First-principles data

In2 S4 Sc1 (R-3m) by r²SCAN+rVV10 => volume 24.0 Å³ per atom